InScSr (space group P4/nmm) | PET-OMAD-S (machine-learned potential) | volume: 31.0 Å³/atom
RuLaSi<sub>3</sub> (space group I4mm) | PET-OMat-S (machine-learned potential) (remark: without LO-TO splitting) | highest zone-center phonon: 376 cm-1
KLiMgS2 (space group I-4m2) | PBEsol | lowest optical phonon at the zone centre (negative if imaginary): 62.29 cm⁻¹ | mean electronic relative permittivity: 3.821 | mean lattice thermal conductivity at 300 K: 1.941 W/(m K) | lattice thermal conductivity across the c axis at 300 K: 2.488 W/(m K) | lattice thermal conductivity along the c axis at 300 K: 0.847 W/(m K) | mean lattice thermal conductivity at 300 K with a single isotope of each element: 1.993 W/(m K)
BiAg<sub>2</sub>KCl<sub>6</sub> (space group R-3) | r2SCAN0 | computed smallest direct gap: 5.544 eV
Zn<sub>2</sub>Cd<sub>2</sub>Mg<sub>2</sub>Te<sub>5</sub>Se (space group C2) | r2SCAN | mean electronic relative permittivity: 6.521 | long-wavelength refractive index (mean over directions): 2.554
Ga<sub>2</sub>HgS<sub>2</sub>Se<sub>2</sub> (space group C2), strained +4.5% in shear between [100] and [010] | PBEsol | lowest optical phonon at the zone centre (negative if imaginary): 48.84 cm⁻¹
CaRu2GeAs (space group I4mm), +0.5% biaxial strain in the (100) plane | HSE06 (remark: without LO-TO splitting) | highest zone-center phonon: 292 cm-1
Al<sub>3</sub>GaPAs<sub>3</sub> (space group Cm), biaxially strained by -0.5% in the (010) plane | PBEsol | lowest optical phonon at the zone centre (negative if imaginary): 66.07 cm⁻¹ | mean electronic relative permittivity: 9.951 | long-wavelength refractive index (mean over directions): 3.155
MgBa<sub>2</sub>SeO<sub>6</sub> (space group Fm-3m) | HSE06 | volume: 12.5 Å³/atom
CaBa (space group Cmmm), using the BaSr cell parameters | MACE-MPA-0 (machine-learned potential) | lowest optical phonon at the zone centre (negative if imaginary): 32.16 cm⁻¹
AlInSb<sub>2</sub> (space group P-4m2), biaxially strained by +0.8% in the (001) plane | LDA | computed band gap: 0.31 eV
Sn<sub>3</sub>Si<sub>5</sub> (space group R3m) | LDA | volume: 24.2 Å³/atom
Pb<sub>3</sub>SSe<sub>2</sub> (space group P-3m1) | PBEsol | shear modulus (Hill average): 31.09 GPa | Young's modulus (Hill average): 78.67 GPa | elastic constant C11: 95.40 GPa | elastic constant C12: 28.58 GPa | elastic constant C13: 43.64 GPa
Pt<sub>7</sub>PdGe<sub>2</sub> (space group Cm) | HSE06 | computed band gap: 0.00 eV
Na<sub>3</sub>HF<sub>2</sub> (space group Immm) | r2SCAN (remark: without LO-TO splitting) | highest zone-center phonon: 840 cm-1
IrPbAgH<sub>6</sub> (space group P3m1) | PBEsol (remark: without LO-TO splitting) | highest zone-center phonon: 2014 cm-1